At the r2SCAN molecular dynamics level, one impact of a neutral 35 eV Ar atom on bare Ru(0001) (incident along the normal, aimed at a point 0.1 Å from the highest Ru atom, on a line that passes 0.10 Å from Ru at the top and 1.48 Å from Ru 2.0 Å below the top, slab at 0 K) (remark: one trajectory, not a mean) shows an outgoing kinetic energy of the scattered argon projectile of 9.45 eV, a kinetic energy of reflected argon normalised to its impact energy (E/E_0) of 27.0 %, an angle of reflection θ_r of Ar relative to the normal of 12 ° and an angle between the incoming and outgoing velocity vectors of the reflected argon of 168 °.